Simulation summary

Within r2SCAN with HSE06 band edges, the carbon vacancy (V_C) in silicon carbide (SiC) [No. 156] (1c site (2/3, 1/3, 0.95), most favorable growth conditions for the defect) is found to have a formation energy with Fermi level at valence band top (charge +2) of 0.75 eV, a formation energy with Fermi level at valence band top (charge +1) of 2.38 eV, a formation energy with Fermi level at valence band top (charge 0) of 4.26 eV, a formation energy with Fermi level at valence band top (charge -1) of 7.10 eV and a formation energy with Fermi level at valence band top (charge -2) of 10.00 eV.

Within HSE06, a sulfur antisite on the zinc site (S_Zn) in ordered ZnSe0.75S0.25 [No. 160] (position 3a, x/a = 0, y/b = 0, z/c = 0) is found to have a transition level above valence band (+1/0) of 0.31 eV, a transition level below conduction band (+1/0) of 2.16 eV, a transition level above valence band (0/-2) of 1.48 eV and a transition level below conduction band (0/-2) of 1.00 eV.

L21-Ni2TiAl (1 0 0) (terminated by 2 Ni over TiAl and, on the other side, terminated by TiAl over 2 Ni) was studied in r2SCAN, where its mean surface energy equals 2.55 J/m² and its mean tensile surface stress averaged over directions equals 3.0 N/m.

Substitutional magnesium on the indium site (Mg_In) in In(SeO3)(OH) [No. 2] (Wyckoff position 2i (0.31, 0.69, 0.49)) was studied in r2SCAN with HSE06 band edges (remark: further charges may be stable), where its unpaired electrons (charge +2) equals 1, its unpaired electrons (charge 0) equals 1 and its unpaired electrons (charge -1) equals 0.00.

Within r2SCAN+rVV10, the platinum telluride PtTe [No. 166] is found to have a states at Fermi level with spin-orbit coupling of 0.45 per eV per atom.

N on Te's site in Bi3SbTe6 [R-3m] (site 6c at 0 0 0.21, in the growth that favours it most) was studied in r2SCAN+rVV10 with HSE06 band edges, where its formation energy with Fermi level at valence band top (charge 0) equals 3.58 eV and its formation energy with Fermi level at valence band top (charge -1) equals 3.58 eV.

Within r2SCAN+rVV10 with HSE06 band edges, substitutional fluorine on the bromine site (F_Br) in Ta3SBr7 [No. 8] (at (0.18, 0.25, 0.27) on the 4b Wyckoff position) is found to have a zero phonon line (electron capture at charge +1) of 1.40 eV, a relaxation energy (electron capture at charge +1) of 0.25 eV, a mean phonon energy (electron capture at charge +1) of 27 meV, a lower bound on the Huang Rhys factor (electron capture at charge +1) of 9.1, a classical barrier to nonradiative capture (electron capture at charge +1) of 1.34 eV and an emission peak if radiative (electron capture at charge +1) of 1.15 eV.

Within r2SCAN with HSE06 band edges, substitutional beryllium on the boron site (Be_B) in zinc-blende boron nitride (growth conditions most conducive to defect formation) (remark: further charges may be stable) is found to have a formation energy with Fermi level in mid gap of 0.26 eV.

Within r2SCAN, the (10-11) surface of NiPt3 [P63/mmc] (ending in NiPt over 2 Pt) is found to have a tensile surface stress averaged over directions of 2.0 N/m.

Within HSE06, the hydrogen interstitial (H_i) in ordered Mg0.25Zn0.75Se [No. 215] is found to have a transition level above valence band (+1/-1) of 1.83 eV and a transition level below conduction band (+1/-1) of 0.80 eV.

Tl2SnSeS [No. 11] was studied in r2SCAN+rVV10, where its nearest neighbours (Sn–S) equals 2.50 Å, its nearest neighbours (Sn–Se) equals 2.73 Å, its nearest neighbours (Tl–S) equals 2.91 Å and its nearest neighbours (Tl–Se) equals 3.04 Å.

Ge2As2Se5 [No. 164] was studied in r2SCAN+rVV10, where its layer thickness between outermost nuclei equals 12.92 Å, its layer strain when freed equals -0.2 %, its layer spacing in the crystal equals 15.82 Å and its shortest contact between layers equals 3.66 Å.

Within r2SCAN, the neutral iridium vacancy (V_Ir) in calcium iron iridium silicide CaFeIrSi2 [No. 119] (iridium chemical potential at its upper limit) is found to have a unrelaxed formation energy of 3.11 eV and a change of net moment of 0.6 μB.

Within r2SCAN+rVV10, a randomly mixed alloy of PtTe1.48S0.52 [No. 164] is found to have a formation energy of -0.38 eV/atom.

Within HSE06, the selenium vacancy (V_Se) in spinel CdSc2Se4 (remark: further charges may be stable) is found to have a transition level above valence band (+2/0) of 1.20 eV and a transition level below conduction band (+2/0) of 0.15 eV.

Within r2SCAN with HSE06 band edges, the lanthanum vacancy (V_La) in La4Si2O7S3 [No. 141] (Wyckoff site 16h, x = 0, y = 0.01, z = 0.34) is found to have a zero phonon line (electron capture at charge -2) of 2.51 eV, a relaxation energy (electron capture at charge -2) of 0.73 eV, a mean phonon energy (electron capture at charge -2) of 50 meV, a lower bound on the Huang Rhys factor (electron capture at charge -2) of 14.7, a classical barrier to nonradiative capture (electron capture at charge -2) of 1.07 eV and an emission peak if radiative (electron capture at charge -2) of 1.77 eV.